Within DFT-HSE06, Ba₃V₂O₇ (#139) is found to have a theoretical electronic band gap of 2.19 eV.
Within DFT-HSE06, CdInSbTe (#31) is found to have a theoretical electronic band gap of 0.78 eV.